Simulation summary

Within r2SCAN+rVV10, BaSrAu2Sb2 (space group P-3m1) is found to have a 5p-projected electron count per Sb site in the occupied bands of 4.4 and a band center ε_5p − EF of occupied Sb states of -2.99 eV.

Within r²SCAN, ZrNi4Ru (space group F-43m) is found to have a net magnetization of 0.41 T and a spin polarization at the Fermi level of -64 %.

Bi4MnFe3O12 (space group P1, #1) was studied in r²SCAN, where its avg. spin mag. moment per Mn (own + induced) equals 3.78 Bohr magnetons.

Within r2SCAN + spin-orbit coupling, Ag2ZrF6 (space group C2/c, #15) is found to have a valence-band spin splitting of 0.00 meV, a valence-band spin-splitting coefficient α of 0.00 eV Å, a conduction-band spin splitting Δc of 0.00 meV and a conduction band spin splitting parameter αc of 0.00 eV Å.